Simulation summary

At the r2SCAN level, TiGaN2 in P4/mmm shows a volume per atom of 9.7 Å^3/atom.

According to HSE06, Mn$_{3}$Cu in #221 (on the lattice of Mn3Pt) has a magnetization M of 2.96 Bohr magnetons per atom.

According to BEEF-vdW, ordered SrZn$_{0.5}$Cd$_{0.5}$OSe in #8 has a calculated band gap E$_{g}$ of 1.63 eV.

At the BLYP level, AgTlGeH$_{6}$ in #149 shows an electronic density of states near the Fermi level (within about 0.2 eV) of 0.085 states/eV per atom.

At the r2SCAN level, AgAl in #63 (remark: doubtful) shows an average v$_{F}$ of 11.20 10⁵ m/s.

According to PET-OMat-S (machine-learned potential), Cd4Zn2Se5Te in Cm has a bulk modulus B of 45 GPa.

According to LDA, Co$_{6}$ZnGaGe$_{4}$ in #191 (remark: doubtful: it includes the strain energy of another functional's geometry) has an E$_{f}$ of -0.24 eV atom⁻¹.

At the PET-OMAD-S (machine-learned potential) level, Nb$_{3}$Ru$_{6}$InGa$_{2}$ in #71 shows a bulk modulus B of 227 GPa.